{"compound": "RbMg2AsSe", "space_group": "I-4m2", "system": "-0.5% biaxial strain in the (001) plane", "method": "PET-OMAD-S+D3(BJ) (machine-learned potential)", "strain energy Es [meV per atom]": 0.379, "mean in-plane normal stress in the tension-positive convention [GPa]": -0.399}
{"compound": "HgMnBa₂S₄", "space_group": "P4/mmm, No. 123", "system": "sheared by +4.5% between the [100] and [001] axes", "method": "HSE06 hybrid DFT", "net spin moment [μB per atom]": 0.61}